First-principles data

- WSi$_2$ (#139), randomly located carbon interstitial defects (C_i), 3.2 per 100 lattice sites: r2SCAN on PBEsol geometries (remark: the interstitials may not be on their most stable site) density of states at the Fermi level 0.095 states/(eV atom)
- Ni5Al3 (Cmmm), randomly placed Ni vacancies, 6.2 per 100 lattice sites, or 10% of the Ni sites: LDA on PBEsol geometries (remark: a cell changed shape, which a film might not allow) density of states at the Fermi level 0.48 states/(eV atom)
- Cu (#225), suspended (100)-oriented film, 0.72 nm in thickness,, 4 atomic layers, with 7.8 N atoms/nm² adsorbed in an ordered layer on the top face: r²SCAN (remark: the adsorbed layer is unstable against desorbing as molecules) N(E$_F$) per atom of the conductor 0.281 states/(eV atom)
- Nb (#229), suspended 0.45 nm diameter [110]-oriented nanowire, 4 atoms per repeat: r²SCAN (remark: magnetic here, unlike the bulk, perhaps spuriously; another spin state competes) density of states at the Fermi level 0.592 states/(eV atom)
- AlMo$_3$ (#223), suspended 0.6 nm diameter [111]-oriented nanowire, 16 atoms per repeat, as Al4Mo12: RPBE on rescaled r2SCAN geometries (remark: functionals differ widely on its moments; its moments gain little, and may vanish with more k-points) density of states at the Fermi level 0.665 states/(eV atom)
- W (#229), suspended 1.27 nm diameter [100]-oriented nanowire, 25 atoms per repeat: PBEsol on rescaled r2SCAN geometries density of states at the Fermi level 0.639 states/(eV atom)
- NiSi$_2$ (#225), suspended (111)-oriented film, 0.62 nm in thickness,, 6 atomic layers, both faces Si-terminated and cut 0.78 Å above the next Ni layer, with 8 N atoms/nm² adsorbed in an ordered layer on the top face: PBEsol on rescaled r2SCAN geometries N(E$_F$) per atom of the conductor 0.271 states/(eV atom)
- CoSi$_2$ (#225), suspended (110)-oriented film, 0.75 nm in thickness,, 4 atomic layers, with 5 O atoms/nm² adsorbed in an ordered layer on the top face: PBEsol on rescaled r2SCAN geometries N(E$_F$) per atom of the conductor 0.517 states/(eV atom)
- AlNi (#221), suspended (111)-oriented film, 1.07 nm in thickness,, 13 atomic layers, both faces Al-terminated, with 7.1 F atoms/nm² adsorbed in an ordered layer on the top face: RPBE on rescaled r2SCAN geometries N(E$_F$) per atom of the conductor 0.449 states/(eV atom)
- Rh (Fm-3m), free-standing 0.76 nm thick (100) film, 4 atomic layers: PBEsol on rescaled r2SCAN geometries (remark: functionals differ widely on its moments) density of states at the Fermi level 2.18 states/(eV atom)
- VAl$_3$ (#139), random distribution of vanadium vacancies, D022 structure, 6.2 per 100 lattice sites, or 25% of the V sites: LDA on PBEsol geometries density of states at the Fermi level 0.35 states/(eV atom)
- Os (#194), suspended (0001)-oriented film, 4.97 nm in thickness,, 23 atomic layers: PBEsol on rescaled r2SCAN geometries density of states at the Fermi level 0.675 states/(eV atom)
- AlRu (#221), suspended (110)-oriented film, 1.9 nm in thickness,, 9 atomic layers, with 7.9 N atoms/nm² adsorbed in an ordered layer on the top face: RPBE on rescaled r2SCAN geometries N(E$_F$) per atom of the conductor 0.966 states/(eV atom)
- TiC (#225), chlorine atoms randomly occupying carbon lattice sites, 5.8 per 100 lattice sites, or 12% of the C sites: PBEsol density of states at the Fermi level 0.26 states/(eV atom)
- PtSi (#62), suspended (001)-oriented film, 0.6 nm in thickness,, 8 atomic layers, both faces Si-terminated and cut 0.66 Å above the next Pt layer: PBEsol + non-self-consistent spin-orbit coupling on rescaled r2SCAN geometries density of states at the Fermi level 0.492 states/(eV atom)
- Ir (#225), suspended (111)-oriented film, 3.11 nm in thickness,, 14 atomic layers, with 7.8 O atoms/nm² adsorbed in an ordered layer on the top face: RPBE on rescaled r2SCAN geometries N(E$_F$) per atom of the conductor 1.05 states/(eV atom)
- amorphous phase of CuAl, melt-quenched: PBEsol (remark: a learned potential made the glass) N(E$_F$) 0.28 states/(eV atom), energy above the C2/m crystal 0.118 eV/atom
- AlPt (#198), suspended 1.5 nm diameter [110]-oriented nanowire, 84 atoms per repeat, as Al42Pt42: PBEsol on rescaled r2SCAN geometries (remark: functionals differ widely on its moments) density of states at the Fermi level 0.342 states/(eV atom)
- NiSi (Pnma), free-standing 1.67 nm thick (001) film, 24 atomic layers, both faces Si-terminated and cut 0.59 Å above the next Ni layer: RPBE on rescaled r2SCAN geometries (remark: a slightly lower magnetic state may exist) density of states at the Fermi level 0.373 states/(eV atom)
- Ta$_2$N (#164), aluminum atoms randomly occupying tantalum lattice sites, 6.1 per 100 lattice sites, or 9% of the Ta sites: r2SCAN on PBEsol geometries density of states at the Fermi level 0.36 states/(eV atom)
- W$_5$Si$_3$ (#140), silicon atoms randomly occupying tungsten lattice sites, 6.2 per 100 lattice sites, or 10% of the W sites: PBEsol density of states at the Fermi level 0.52 states/(eV atom)
- Ti (P63/mmc), randomly placed Si atoms on Ti sites, 6.2 per 100 lattice sites: LDA on PBEsol geometries density of states at the Fermi level 1.0 states/(eV atom)
- AlTi (#123), antisite mixing between the sublattices, long-range order parameter 0.49, where 1 is ordered and 0 random: PBEsol density of states at the Fermi level 0.91 states/(eV atom), E − E$_{perfect}$ per atom 0.114 eV atom⁻¹
- TiSi (#62), suspended 0.85 nm diameter [010]-oriented nanowire, 14 atoms per repeat, as Ti7Si7: RPBE on rescaled r2SCAN geometries density of states at the Fermi level 0.742 states/(eV atom)
- Mo (Im-3m), randomly placed Si atoms on Mo sites, 3.0 per 100 lattice sites: PBEsol density of states at the Fermi level 0.56 states/(eV atom)
- ScAl$_3$ (#221), random distribution of scandium vacancies, 2.9 per 100 lattice sites, or 12% of the Sc sites: LDA on PBEsol geometries density of states at the Fermi level 0.33 states/(eV atom)
- TaN (#187), suspended 0.87 nm diameter [0001]-oriented nanowire, 16 atoms per repeat, as Ta8N8: PBEsol on rescaled r2SCAN geometries density of states at the Fermi level 0.571 states/(eV atom)
- TaAs (#109), suspended 0.95 nm diameter [110]-oriented nanowire, 20 atoms per repeat, as Ta10As10: r²SCAN (remark: partly reconstructed from the ideal cut) smearing-broadened DOS(E$_F$) for an in-gap Fermi level 0.390 states/(eV atom)
- ZrSi2 (Cmcm), randomly placed Zr atoms on Si sites, 5.9 per 100 lattice sites, or 9% of the Si sites: PBEsol (remark: the lattice partly rebuilt itself on relaxing) density of states at the Fermi level 0.33 states/(eV atom)
- RuSi (Pm-3m), free-standing 1.24 nm thick (110) film, 6 atomic layers: r²SCAN density of states at the Fermi level 0.254 states/(eV atom)
- RhAl (Pm-3m), free-standing 0.57 nm diameter [111] nanowire, 10 atoms per repeat, as Al5Rh5: RPBE on rescaled r2SCAN geometries smearing-broadened DOS(E$_F$) for an in-gap Fermi level 0.462 states/(eV atom)
- MoSi$_2$ (#139), suspended 0.44 nm diameter [001]-oriented nanowire, 9 atoms per repeat, as Mo3Si6: r²SCAN (remark: partly reconstructed from the ideal cut; magnetic here, unlike the bulk, perhaps spuriously; another spin state competes) density of states at the Fermi level 0.204 states/(eV atom)